With HSE, we obtain for the (110) facet of MnBiO4 in I41/amd (5.1 Å thick film) a highest spin magnetic moment among all atomic sites of 1.766 μB.
With GGA-PBEsol, we obtain for MnGa2O4 (manganese gallate) in Fd-3m (remark: not the ground state) a highest spin magnetic moment among all atomic sites of 4.371 μB. In the lab, it shows an ordered moment of 3.6 μB (cubic, for Mn, 4.2 K).
Calculations on VTaO4 in P21/c with r²SCAN yield a highest spin magnetic moment among all atomic sites of 1.639 μB.
With HSE, we obtain for the Si_O defect (site 2 of 5) in beta-magnesium molybdate (1 in every 32 substituted) (remark: doubtful: two programs disagree under PBEsol) a highest spin magnetic moment among all atomic sites of 0.431 μB.
Calculations on the Mo_Si defect in diamond cubic silicon in Fd-3m (1 in every 54 substituted) with r²SCAN (remark: doubtful) yield a highest spin magnetic moment among all atomic sites of 1.225 μB.
With PBEsol+SOC, we obtain for the (100) facet of tetragonal strontium ferromolybdate in I4/m (5.5 Å thick film) a highest spin magnetic moment among all atomic sites of 3.393 μB and a largest magnitude of the atomic orbital moment μL of 0.110 μB.
Calculations on the (11-20) facet of CrTi2ZrN4 in R3m (6.1 Å thick film) with GGA-PBEsol (remark: doubtful: the result may have an error that comes from the set-up or the analysis) yield a highest spin magnetic moment among all atomic sites of 2.126 μB.
With GGA-PBEsol, we obtain for NiPbF6 in R-3 a highest spin magnetic moment among all atomic sites of 1.636 μB.
Calculations on NdOBr in P4/nmm with HSE yield a highest spin magnetic moment among all atomic sites of 2.831 μB.
Calculations on a nanosheet of HMnCl3 in P-1 (number of layers: 2) with HISS (remark: not the ground state) yield a highest spin magnetic moment among all atomic sites of 4.621 μB.
Calculations on Ca2MgCoS4 in Pmm2 with HSE yield a highest spin magnetic moment among all atomic sites of 2.551 μB.
With r²SCAN, we obtain for Al2MnWO8 in Cmmm a highest spin magnetic moment among all atomic sites of 2.591 μB.